First-principles data

Task: estimate the HSE06 on r2SCAN geometries result for a Zn atom (bonded to 4 O; 1.91 Å from the defect) at an O vacancy (charge 0; the missing O was bonded to 1 In and 3 Zn; nearest metals Zn at 1.9 Å, In at 2.2 Å, Zn at 2.3 Å, Zn at 2.3 Å and In at 3.3 Å) in amorphous In-Zn mixed oxide with a molar In-to-Zn ratio of 2:1 (remark: such values missed their lab check; a learned potential made the glass; includes a lasting rearrangement of the glass).
Answer: C_Q(⁶⁷Zn) 20.2 MHz